Calculated properties

## Re2Si (101) (Pnma, orthorhombic)
RPBE results
RPBE adsorption energy of O: -0.72 eV